Relaxed structures from a DFT study of these cases:
- MoCl5 adsorbed on a full inhibitor layer of octylphosphonic acid (bound by OctPO3H2 + OH* → PC8H18O3* + H2O; 4.1 per nm²) on amorphous SiO2 with 4.1 OH per nm²
- the reaction [C8H17O3P]H* + MoCl5 → [C8H17O3P]MoCl4* + HCl at a full inhibitor layer of octylphosphonic acid (bound by OctPO3H2 + OH* → PC8H18O3* + H2O; 4.1 per nm²) on amorphous SiO2 with 4.1 OH per nm²
- MoCl5 adsorbed on a full inhibitor layer of octylphosphonic acid (bound by OctPO3H2 + OH* → PC8H18O3* + H2O; 4.1 per nm²), less one molecule per cell, on amorphous SiO2 with 4.1 OH per nm²
- the reaction O-H* + MoCl5 → O-MoCl4* + HCl at a full inhibitor layer of octylphosphonic acid (bound by OctPO3H2 + OH* → PC8H18O3* + H2O; 4.1 per nm²), less one molecule per cell, on amorphous SiO2 with 4.1 OH per nm²
- the reaction [C8H17O3P]H* + MoCl5 → [C8H17O3P]MoCl4* + HCl at a full inhibitor layer of octylphosphonic acid (bound by OctPO3H2 + OH* → PC8H18O3* + H2O; 4.1 per nm²), less one molecule per cell, on amorphous SiO2 with 4.1 OH per nm²

They can include metastable forms and reference structures, such as a clean host or a free molecule. Learned potentials proposed many of the starting structures, and made any amorphous part.

A slab (C48Cl5H114MoO72P6Si29, net moment 1 μB), relaxed in r2SCAN+rVV10 with the first 34 atoms held:
275
Lattice="12.0481 0 0 -0.1842 12.0409 0 0 0 35" pbc="T T F"
H 6.495 8.504 6
H 1.397 2.37 6.221
H 5.891 4.253 6.189
H 11.44 11.547 6.236
O 0.269 11.591 6.618
O 0.771 2.226 6.933
O 8.161 3.645 7.092
H 10.633 4.226 7.212
Si 6.606 3.958 7.436
Si 6.571 8.685 7.449
Si 0.771 0.764 7.654
O 7.192 10.182 7.743
H 2.94 4.14 7.884
Si 9.444 3.98 8.027
O 5.941 2.668 8.148
O 7.549 7.546 8.092
O 5.076 8.57 8.086
O 2.237 0.405 8.21
O 6.488 5.182 8.481
O 9.145 0.083 8.704
O 11.695 0.874 8.784
O 9.067 5.368 8.81
O 3.884 10.753 8.875
O 9.703 2.679 8.951
Si 7.654 6.183 8.968
Si 7.948 10.878 9.001
Si 3.326 0.06 9.346
Si 10.2 1.178 9.301
Si 4.285 9.267 9.312
O 8.806 9.659 9.647
O 2.968 8.441 9.835
O 6.863 11.426 10.101
O 5.329 9.28 10.562
O 2.308 11.819 10.685
Si 2.989 4.294 9.331
O 2.928 5.885 9.491
O 4.47 1.172 9.667
Si 5.36 2.53 9.687
O 4.373 3.765 9.976
O 1.788 3.553 10.132
O 7.345 6.428 10.545
Si 2.824 7.031 10.595
O 10.283 1.069 10.905
O 6.471 2.651 10.904
Si 9.218 9.472 11.204
O 1.392 6.861 11.338
O 10.721 9.977 11.426
O 11.703 3.232 11.524
O 4.137 7.015 11.561
O 9.004 3.167 11.748
Si 1.271 3.312 11.652
O 8.999 7.978 11.738
Si 7.112 11.461 11.69
Si 10.412 2.351 11.898
Si 4.951 8.392 11.905
Si 7.665 7.08 11.993
Si 1.993 0.309 12.123
Si 7.578 2.46 12.092
O 8.257 10.42 12.082
O 7.823 0.863 12.155
O 1.958 1.938 12.221
O 0.292 11.86 12.294
O 6.395 7.993 12.505
O 1.618 4.6 12.591
O 5.823 11.077 12.591
Si 11.457 10.592 12.719
Si 1.108 6.138 12.774
O 3.897 9.205 12.841
O 7.954 6.06 13.198
O 0.338 9.38 13.229
O 11.615 6.178 13.32
O 2.697 11.6 13.262
O 10.641 1.826 13.397
O 7.336 2.816 13.692
O 1.867 7.158 13.806
O 10.4 11.192 13.813
Si 3.286 10.241 13.929
Si 5.876 11.17 14.214
Si 10.372 0.64 14.441
Si 1.093 8.495 14.357
O 6.265 0.664 14.523
O 4.051 4.858 14.47
O 7.127 10.228 14.708
H 3.127 4.673 14.794
Si 7.937 6.356 14.834
Si 11.062 6.664 14.791
O 9.526 7.039 14.803
Si 7.453 1.682 14.866
O 6.3 5.714 14.901
O 2.239 9.487 14.917
O 4.522 10.653 14.88
O 8.861 0.878 14.986
O -0.076 7.928 15.323
O 7.296 7.824 15.442
O 1.654 4.514 15.487
O 11.485 0.841 15.615
P 4.987 5.384 15.603
H 4.438 7.708 15.673
H 9.776 9.473 15.666
O 11.355 5.477 15.89
P 7.451 9.273 15.894
O 8.429 5.255 15.998
H 3.164 6.683 16.305
C 4.246 6.854 16.33
O 7.052 2.141 16.392
P 0.559 4.695 16.463
C 9.06 9.676 16.461
H 9.056 10.759 16.622
O 5.154 4.351 16.707
H 4.682 2.855 16.824
H 2.127 0.113 17.049
P 11.838 0.168 17.015
O 4.641 1.865 17.025
H 10.929 3.392 16.974
O 11.955 3.373 16.958
O 6.406 9.482 17.004
O 11.618 10.74 17.009
O 9.46 3.289 17.125
H 1.583 1.781 17.249
H 6.186 10.48 17.166
O 5.986 11.895 17.163
P 6.067 1.325 17.354
P 8.669 4.549 17.354
H 6.44 4.36 17.451
C 1.397 0.754 17.554
H 10.291 1.598 17.686
H 1.508 6.514 17.701
H 5.801 7.331 17.738
H 10.484 8.742 17.726
H 3.864 9.111 17.677
C 4.726 7.133 17.754
H 8.898 7.979 17.801
C 9.414 8.943 17.762
O 10.727 0.778 17.983
O 7.284 4.384 18.04
C 1.106 5.528 17.953
H 3.066 4.617 18.127
H 10.334 6.115 18.126
H 4.595 6.232 18.359
C 3.996 8.307 18.408
C 9.509 5.563 18.577
H 0.234 5.693 18.591
C 2.135 4.668 18.7
H 2.984 7.986 18.685
H 1.76 3.641 18.773
H 8.786 6.293 18.948
H 9.504 10.766 18.853
H 8.18 0.389 18.964
C 6.473 1.703 19.047
H 8.577 2.091 18.963
C 9.077 9.77 18.999
C 1.496 0.574 19.078
H 7.99 9.895 19.076
H 3.324 11.86 19.107
H 6.23 2.737 19.291
H 5.526 9.525 19.309
C 7.913 1.351 19.41
H 3.399 1.549 19.35
H 10.76 3.988 19.371
H 0.858 11.657 19.36
C 2.923 0.599 19.613
H 5.777 1.059 19.593
H 0.897 1.348 19.571
C 4.713 8.87 19.641
C 9.985 4.672 19.733
H 11.451 8.233 19.668
H 11.576 9.964 19.82
H 5.993 7.178 20.023
H 9.155 4.04 20.069
C 2.398 5.189 20.106
H 2.712 6.238 20.058
H 4.018 9.508 20.201
C 11.148 9.076 20.302
C 9.627 9.205 20.306
H 4.433 4.558 20.446
H 9.168 8.235 20.534
H 11.305 6.146 20.593
C 5.308 7.828 20.581
H 9.985 0.156 20.714
H 3.233 3.312 20.745
H 1.455 5.18 20.666
H 10.223 1.879 20.835
C 8.158 1.282 20.912
C 3.437 4.382 20.874
C 10.511 5.463 20.92
H 4.521 7.172 20.972
H 1.682 9.381 20.972
C 2.975 0.376 21.122
H 1.368 7.668 21.105
H 9.33 9.875 21.124
H 4.765 11.558 21.111
C 9.628 1.051 21.24
H 7.551 0.478 21.347
H 9.714 6.103 21.319
H 6.785 9.189 21.349
H 7.818 2.211 21.391
H 2.239 11.499 21.367
H 4.917 1.216 21.547
H 2.437 1.185 21.635
H 11.823 3.91 21.628
C 1.211 8.626 21.614
C 4.387 0.266 21.686
C 6.077 8.446 21.741
C 11.762 8.905 21.684
H 7.513 6.86 21.896
C 11.04 4.568 22.03
H 11.26 8.092 22.223
H 11.583 9.813 22.276
H 10.24 3.901 22.376
C 3.443 4.703 22.363
H 5.388 8.999 22.394
H 3.595 5.78 22.506
H 11.653 12.033 22.501
C 6.841 7.416 22.564
C 9.902 0.91 22.729
H 11.887 1.73 22.69
H 5.489 4.22 22.836
H 2.447 4.484 22.771
H 4.392 2.853 22.863
H 0.39 5.97 22.856
H 2.973 8.426 22.875
H 6.134 6.677 22.959
C 1.898 8.604 22.971
H 9.385 0.021 23.116
C 11.386 0.825 23.057
C 4.482 3.908 23.143
H 6.224 11.107 23.097
C 11.593 5.361 23.204
C 4.235 11.921 23.158
H 9.463 1.763 23.265
H 8.364 8.758 23.321
H 3.7 10.971 23.284
H 10.828 6.069 23.544
H 1.765 9.556 23.492
H 1.487 7.821 23.614
H 3.859 0.618 23.746
H 6.334 0.706 23.708
C 7.64 8.032 23.703
C 5.637 11.778 23.735
H 0.649 3.695 23.995
H 8.191 7.277 24.269
H 1.409 11.817 24.329
Cl 8.126 4.224 24.422
C -0.006 4.491 24.369
H 6.985 8.556 24.404
C 11.674 0.659 24.543
H 1.612 1.526 24.515
C 4.344 4.021 24.659
C 1.115 0.61 24.848
H 11.167 3.981 24.791
H 3.931 6.157 24.764
H 3.336 3.695 24.945
H 11.003 11.787 24.906
H 5.625 5.744 25.003
H 11.209 1.486 25.093
H 5.031 3.307 25.128
H 1.67 5.638 25.063
C 4.602 5.419 25.209
H 5.087 10.28 25.198
C 5.616 11.237 25.157
H 11.812 7.214 25.291
C 0.722 5.265 25.466
H 6.622 11.077 25.548
H 5.101 11.926 25.832
H 1.31 0.495 25.916
Cl 8.304 1.488 26.034
C -0.074 6.433 26.037
H 0.988 4.573 26.273
H 4.456 5.456 26.291
H 10.992 6.11 26.391
Mo 8.144 3.71 26.604
H 0.447 6.889 26.88
Cl 8.11 5.965 27.096
Cl 10.148 3.554 27.585
Cl 6.322 3.345 27.823

A slab (C48Cl5H114MoO72P6Si29, net moment 1 μB), relaxed in r2SCAN+rVV10 with the first 34 atoms held:
275
Lattice="12.0481 0 0 -0.1842 12.0409 0 0 0 35" pbc="T T F"
H 6.495 8.504 6
H 1.397 2.37 6.221
H 5.891 4.253 6.189
H 11.44 11.547 6.236
O 0.269 11.591 6.618
O 0.771 2.226 6.933
O 8.161 3.645 7.092
H 10.633 4.226 7.212
Si 6.606 3.958 7.436
Si 6.571 8.685 7.449
Si 0.771 0.764 7.654
O 7.192 10.182 7.743
H 2.94 4.14 7.884
Si 9.444 3.98 8.027
O 5.941 2.668 8.147
O 7.549 7.546 8.092
O 5.076 8.57 8.086
O 2.237 0.405 8.21
O 6.488 5.182 8.481
O 9.145 0.083 8.704
O 11.695 0.874 8.784
O 9.067 5.368 8.81
O 3.884 10.753 8.875
O 9.703 2.679 8.951
Si 7.654 6.183 8.968
Si 7.948 10.878 9.001
Si 3.326 0.06 9.346
Si 10.2 1.178 9.301
Si 4.285 9.267 9.312
O 8.806 9.659 9.647
O 2.968 8.441 9.835
O 6.863 11.426 10.101
O 5.329 9.28 10.562
O 2.308 11.819 10.685
Si 2.986 4.294 9.33
O 2.924 5.885 9.489
O 4.469 1.173 9.666
Si 5.358 2.532 9.685
O 4.37 3.766 9.975
O 1.785 3.553 10.133
O 7.35 6.427 10.548
Si 2.824 7.031 10.595
O 10.283 1.071 10.906
O 6.469 2.654 10.901
Si 9.223 9.473 11.202
O 1.393 6.861 11.34
O 10.727 9.98 11.423
O 11.703 3.233 11.529
O 4.141 7.012 11.557
O 9.001 3.169 11.742
Si 1.272 3.312 11.654
O 9.001 7.98 11.74
Si 7.116 11.459 11.69
Si 10.408 2.354 11.896
Si 4.951 8.39 11.902
Si 7.667 7.081 11.997
Si 1.999 0.309 12.125
Si 7.575 2.463 12.088
O 8.268 10.426 12.08
O 7.817 0.865 12.153
O 1.962 1.939 12.221
O 0.299 11.861 12.305
O 6.395 7.994 12.505
O 1.621 4.601 12.591
O 5.836 11.055 12.594
Si 11.455 10.596 12.72
Si 1.111 6.138 12.776
O 3.889 9.2 12.83
O 7.954 6.07 13.211
O 0.33 9.38 13.235
O 11.619 6.178 13.326
O 2.711 11.604 13.261
O 10.627 1.831 13.397
O 7.33 2.823 13.686
O 1.871 7.161 13.805
O 10.392 11.197 13.809
Si 3.294 10.238 13.924
Si 5.888 11.164 14.216
Si 10.354 0.643 14.438
Si 1.096 8.497 14.357
O 6.25 0.668 14.497
O 4.059 4.867 14.493
O 7.161 10.261 14.731
H 3.133 4.682 14.814
Si 7.941 6.375 14.848
Si 11.066 6.669 14.796
O 9.532 7.049 14.802
Si 7.434 1.685 14.858
O 6.308 5.727 14.918
O 2.241 9.493 14.912
O 4.538 10.625 14.874
O 8.843 0.882 14.985
O -0.067 7.928 15.329
O 7.3 7.848 15.444
O 1.642 4.508 15.485
O 11.463 0.845 15.613
P 4.991 5.415 15.62
H 4.439 7.732 15.619
H 9.813 9.479 15.64
O 11.35 5.483 15.899
P 7.49 9.292 15.906
O 8.428 5.311 16.052
H 3.162 6.729 16.274
C 4.244 6.901 16.304
O 7.01 2.137 16.379
P 0.554 4.699 16.468
C 9.115 9.652 16.458
O 5.149 4.4 16.742
H 9.124 10.727 16.665
H 4.641 2.904 16.8
P 11.806 0.187 17.022
O 4.577 1.908 16.96
H 10.919 3.393 16.962
O 11.944 3.385 16.978
O 6.473 9.526 17.034
O 11.623 10.759 17.028
O 9.437 3.277 17.083
O 5.867 11.904 17.114
H 2.08 0.105 17.178
H 1.569 1.794 17.168
H 6.202 10.52 17.156
P 5.984 1.334 17.311
P 8.667 4.538 17.371
H 6.439 4.372 17.477
H 3.815 9.198 17.52
C 1.343 0.811 17.574
H 10.229 1.597 17.66
H 1.471 6.545 17.689
C 4.703 7.241 17.723
H 5.775 7.444 17.716
H 9.008 7.89 17.719
H 10.576 8.687 17.653
C 9.503 8.865 17.72
C 1.124 5.539 17.946
O 10.66 0.774 17.962
H 3.13 4.729 18.016
O 7.286 4.363 18.061
H 10.365 6.042 18.191
C 3.945 8.44 18.3
H 4.564 6.368 18.365
C 2.226 4.72 18.63
C 9.536 5.487 18.63
H 0.274 5.656 18.623
H 2.932 8.114 18.568
H 1.913 3.671 18.696
H 8.486 2.001 18.93
H 9.552 10.644 18.892
H 8.023 0.314 18.97
C 6.367 1.692 19.012
H 8.829 6.215 19.036
C 9.176 9.623 19.006
C 1.373 0.802 19.11
H 8.088 9.694 19.122
H 5.381 9.795 19.169
H 3.338 1.657 19.299
H 6.15 2.732 19.259
H 10.746 3.837 19.315
H 3.127 11.949 19.309
C 7.79 1.298 19.39
H 5.646 1.063 19.546
H 0.812 1.666 19.486
H 11.725 8.402 19.535
C 4.612 9.099 19.515
H 0.66 11.958 19.487
C 2.782 0.795 19.683
C 10.014 4.536 19.735
C 2.533 5.224 20.034
H 2.693 6.309 20.012
H 5.995 7.516 19.998
H 3.867 9.711 20.038
H 11.637 10.079 20.001
H 9.172 3.923 20.077
H 4.663 4.917 20.209
C 9.787 9.027 20.275
C 11.313 9.073 20.299
H 9.444 7.995 20.419
H 3.707 3.473 20.487
C 5.262 8.149 20.513
H 11.418 5.927 20.602
C 3.74 4.552 20.679
H 1.651 5.063 20.667
H 9.526 11.986 20.726
H 10.135 1.634 20.812
H 1.779 8.168 20.813
C 8.018 1.254 20.893
C 10.631 5.239 20.936
H 4.514 7.465 20.935
H 9.407 9.589 21.138
C 2.796 0.79 21.208
C 9.453 0.883 21.232
H 6.653 9.634 21.216
H 7.333 0.526 21.347
H 7.766 2.227 21.341
H 11.921 3.585 21.404
H 9.878 5.864 21.434
H 1.704 9.824 21.365
H 4.456 11.735 21.364
H 4.831 1.43 21.496
H 2.365 1.729 21.585
C -0.118 8.723 21.649
C 1.404 8.802 21.626
C 5.971 8.885 21.643
H 1.95 12.036 21.574
C 4.187 0.596 21.798
C 11.212 4.241 21.93
H 7.499 7.414 21.96
H 11.621 7.717 21.953
C 3.787 4.788 22.183
H 5.238 9.45 22.235
H 10.411 3.582 22.289
H 3.689 5.861 22.383
H 11.54 9.4 22.421
H 11.293 11.59 22.424
H 5.218 3.221 22.501
H 2.902 4.316 22.634
H 5.909 4.831 22.564
C 6.755 7.955 22.559
C 9.71 0.732 22.722
H 11.797 1.245 22.705
H 0.707 5.486 22.756
C 5.035 4.238 22.863
C 2.062 8.39 22.936
H 3.151 8.469 22.882
C 11.163 0.41 23.03
H 6.074 7.194 22.956
C 11.916 4.879 23.118
H 8.876 11.986 23.128
H 9.419 1.654 23.246
H 1.816 7.356 23.191
C 4.196 0.477 23.314
H 8.131 9.443 23.33
H 5.905 11.507 23.432
H 1.027 3.131 23.596
H 11.238 5.577 23.624
H 3.394 11.661 23.61
H 6.198 1.196 23.677
C 7.444 8.678 23.706
H 3.713 1.361 23.753
H 1.724 9.016 23.766
C 5.588 0.315 23.912
C 0.382 3.853 24.118
H 1.028 11.052 24.165
Cl 8.46 4.799 24.259
H 8.022 7.991 24.329
C 4.916 4.204 24.385
H 6.716 9.177 24.351
C 11.43 0.113 24.499
H 1.458 0.716 24.515
H 11.586 3.266 24.506
H 4.019 3.632 24.648
H 4.053 6.192 24.601
H 5.756 3.634 24.8
H 10.64 11.294 24.808
C 0.668 11.886 24.773
H 2.004 5.031 24.882
H 5.783 6.129 24.913
C 4.846 5.581 25.037
H 11.088 0.957 25.108
C 1.156 4.462 25.278
C 5.547 0.101 25.419
H 4.739 11.279 25.67
H 2.317 2.697 25.777
H 0.521 5.191 25.795
H 0.857 11.645 25.821
H 6.357 11.969 25.832
H 5.122 0.972 25.926
Cl 8.562 2.078 25.949
H 4.646 5.507 26.108
C 1.652 3.415 26.266
Mo 8.393 4.322 26.446
H 0.819 2.845 26.685
Cl 8.274 6.575 26.931
H 2.201 3.867 27.095
Cl 10.369 4.222 27.477
Cl 6.601 3.925 27.71

A slab (C48Cl5H114MoO72P6Si29, net moment 1 μB), relaxed in r2SCAN+rVV10 with the first 34 atoms held:
275
Lattice="12.0481 0 0 -0.1842 12.0409 0 0 0 35" pbc="T T F"
H 6.495 8.504 6
H 1.397 2.37 6.221
H 5.891 4.253 6.189
H 11.44 11.547 6.236
O 0.269 11.591 6.618
O 0.771 2.226 6.933
O 8.161 3.645 7.092
H 10.633 4.226 7.212
Si 6.606 3.958 7.436
Si 6.571 8.685 7.449
Si 0.771 0.764 7.654
O 7.192 10.182 7.743
H 2.94 4.14 7.884
Si 9.444 3.98 8.027
O 5.941 2.668 8.148
O 7.549 7.546 8.092
O 5.076 8.57 8.086
O 2.237 0.405 8.21
O 6.488 5.182 8.481
O 9.145 0.083 8.704
O 11.695 0.874 8.784
O 9.067 5.368 8.81
O 3.884 10.753 8.875
O 9.703 2.679 8.951
Si 7.654 6.183 8.968
Si 7.948 10.878 9.001
Si 3.326 0.06 9.346
Si 10.2 1.178 9.301
Si 4.285 9.267 9.312
O 8.806 9.659 9.647
O 2.968 8.441 9.835
O 6.863 11.426 10.101
O 5.329 9.28 10.562
O 2.308 11.819 10.685
Si 2.989 4.294 9.331
O 2.929 5.885 9.491
O 4.47 1.172 9.667
Si 5.36 2.53 9.687
O 4.373 3.765 9.976
O 1.788 3.554 10.133
O 7.345 6.428 10.545
Si 2.824 7.031 10.595
O 10.283 1.069 10.905
O 6.471 2.65 10.904
Si 9.218 9.472 11.203
O 1.392 6.861 11.338
O 10.722 9.977 11.425
O 11.702 3.232 11.523
O 4.137 7.016 11.562
O 9.003 3.166 11.747
Si 1.271 3.312 11.652
O 8.999 7.977 11.737
Si 7.112 11.46 11.691
Si 10.411 2.351 11.897
Si 4.951 8.393 11.905
Si 7.665 7.08 11.992
Si 1.992 0.309 12.123
Si 7.578 2.46 12.093
O 8.257 10.419 12.082
O 7.823 0.862 12.155
O 1.958 1.939 12.22
O 0.292 11.861 12.294
O 6.396 7.994 12.505
O 1.617 4.601 12.591
O 5.824 11.076 12.593
Si 11.457 10.592 12.718
Si 1.107 6.138 12.773
O 3.898 9.205 12.842
O 7.954 6.061 13.197
O 0.339 9.38 13.228
O 11.613 6.18 13.318
O 2.697 11.601 13.262
O 10.642 1.826 13.397
O 7.336 2.814 13.693
O 1.866 7.159 13.805
O 10.399 11.192 13.812
Si 3.286 10.241 13.93
Si 5.877 11.168 14.215
Si 10.374 0.639 14.44
Si 1.092 8.495 14.357
O 6.267 0.661 14.528
O 4.048 4.866 14.464
O 7.125 10.224 14.711
H 3.124 4.679 14.789
Si 7.936 6.356 14.833
Si 11.061 6.666 14.79
O 9.525 7.041 14.803
Si 7.454 1.681 14.868
O 6.298 5.717 14.899
O 2.239 9.487 14.917
O 4.521 10.653 14.881
O 8.864 0.878 14.987
O -0.077 7.929 15.323
O 7.297 7.821 15.45
O 1.654 4.516 15.486
O 11.488 0.839 15.612
P 4.985 5.384 15.599
H 4.442 7.71 15.688
H 9.772 9.475 15.671
O 11.353 5.478 15.888
P 7.448 9.271 15.9
O 8.43 5.248 15.989
H 3.164 6.684 16.31
C 4.246 6.851 16.336
O 7.056 2.141 16.393
P 0.555 4.692 16.459
C 9.056 9.68 16.467
H 9.05 10.763 16.623
O 5.151 4.345 16.697
H 4.684 2.85 16.821
O 11.951 3.368 16.945
H 2.14 0.126 17.012
P 11.848 0.161 17.008
O 4.646 1.861 17.029
H 10.925 3.391 16.969
O 6.401 9.478 17.008
O 11.626 10.734 16.996
O 9.459 3.291 17.13
H 6.185 10.477 17.174
O 5.996 11.895 17.174
H 1.582 1.782 17.263
P 6.073 1.325 17.359
H 6.436 4.36 17.442
P 8.667 4.55 17.35
C 1.409 0.745 17.542
H 10.307 1.591 17.69
H 1.513 6.5 17.707
H 10.484 8.748 17.73
H 3.876 9.097 17.715
C 4.727 7.113 17.764
H 5.803 7.308 17.75
H 8.897 7.989 17.814
C 9.414 8.951 17.769
O 10.742 0.77 17.983
O 7.279 4.39 18.033
C 1.098 5.52 17.955
H 10.329 6.12 18.125
H 3.045 4.585 18.151
H 4.593 6.205 18.357
C 4.004 8.283 18.435
C 9.501 5.57 18.573
H 0.221 5.694 18.584
C 2.107 4.647 18.713
H 2.991 7.964 18.711
H 1.718 3.624 18.78
H 8.775 6.301 18.938
H 9.518 10.776 18.856
H 8.186 0.395 18.966
C 6.482 1.712 19.05
H 8.587 2.096 18.964
C 9.082 9.783 19.004
C 1.524 0.525 19.06
H 7.996 9.918 19.078
H 3.373 11.864 19.06
H 6.244 2.749 19.287
H 5.565 9.452 19.341
H 0.913 11.589 19.315
C 7.921 1.357 19.412
H 3.403 1.542 19.36
H 10.747 3.998 19.381
C 2.952 0.57 19.591
H 5.784 1.075 19.601
H 0.909 1.269 19.579
C 9.968 4.682 19.735
H 11.442 8.228 19.687
C 4.732 8.822 19.671
H 11.583 9.957 19.839
H 5.95 7.084 20.047
H 9.136 4.05 20.065
C 2.358 5.163 20.123
H 2.705 6.201 20.081
H 4.055 9.479 20.231
C 11.143 9.074 20.318
C 9.623 9.217 20.313
H 4.36 4.448 20.497
H 9.156 8.25 20.541
H 11.287 6.15 20.607
C 5.294 7.759 20.609
H 10 0.171 20.703
H 1.403 5.184 20.663
H 10.23 1.894 20.838
H 3.101 3.261 20.797
C 8.169 1.286 20.913
C 3.351 4.323 20.914
C 10.482 5.476 20.925
H 4.485 7.133 21.005
H 1.682 9.304 20.998
C 3.009 0.299 21.092
H 9.328 9.89 21.129
H 4.83 11.555 21.062
C 9.64 1.059 21.237
H 1.318 7.604 21.166
H 7.564 0.481 21.349
H 9.685 6.123 21.309
H 2.305 11.395 21.302
H 7.826 2.215 21.394
H 6.816 9.074 21.366
H 2.441 1.071 21.63
H 4.917 1.192 21.569
C 4.421 0.218 21.662
H 11.774 3.919 21.663
C 1.185 8.577 21.652
C 11.744 8.899 21.706
C 6.093 8.349 21.764
H 7.472 6.71 21.886
C 10.986 4.58 22.048
H 11.215 8.104 22.247
H 11.584 9.815 22.289
H 10.176 3.918 22.38
C 3.353 4.663 22.4
H 5.429 8.917 22.428
H 11.86 0.001 22.488
H 3.567 5.73 22.532
C 6.841 7.294 22.57
C 9.92 0.907 22.725
H 11.899 1.74 22.674
H 2.341 4.506 22.796
H 4.179 2.765 22.94
H 5.361 4.06 22.9
H 0.321 5.983 22.896
H 2.929 8.344 22.934
C 11.406 0.832 23.045
H 6.12 6.583 22.991
C 1.861 8.567 23.016
H 6.28 11.054 23.049
H 9.413 0.01 23.105
C 4.268 11.81 23.115
C 4.334 3.817 23.203
C 11.52 5.373 23.23
H 3.762 10.839 23.194
H 9.477 1.752 23.27
H 8.443 8.574 23.27
H 1.76 9.537 23.509
H 10.749 6.08 23.56
H 3.864 0.463 23.729
H 6.338 0.628 23.718
H 1.414 7.818 23.676
C 7.697 7.887 23.68
C 5.668 11.685 23.703
H 0.564 3.706 24.034
H 8.227 7.114 24.242
H 1.433 11.818 24.313
Cl 8.023 4.108 24.428
C 11.953 4.502 24.401
H 7.085 8.448 24.391
C 11.704 0.672 24.529
H 1.647 1.53 24.463
C 4.191 3.965 24.716
C 1.149 0.623 24.821
H 11.073 3.992 24.812
H 3.863 6.118 24.792
H 11.038 11.802 24.901
H 3.168 3.692 25.002
H 5.542 5.642 25.023
H 11.245 1.502 25.079
H 1.569 5.654 25.114
H 5.148 10.117 25.102
C 5.645 11.092 25.105
H 4.843 3.231 25.203
C 4.509 5.36 25.242
H 11.694 7.215 25.334
C 0.619 5.274 25.508
H 6.649 10.953 25.507
H 5.095 11.737 25.796
H 1.355 0.528 25.889
Cl 8.308 1.39 26.042
C 11.86 6.434 26.078
H 0.884 4.579 26.313
H 4.374 5.419 26.324
H 10.88 6.102 26.43
Mo 8.08 3.607 26.614
H 0.328 6.893 26.924
Cl 8.007 5.865 27.082
Cl 10.088 3.505 27.596
Cl 6.267 3.204 27.829
